Calculated properties

According to r2SCAN, rhombohedral BiAlO3 has a calculated E_gap of 3.3 eV.
At the optB88-vdW level, YCd [Pm-3m] (on the lattice of YZn) shows a calculated E_gap of 0.0 eV.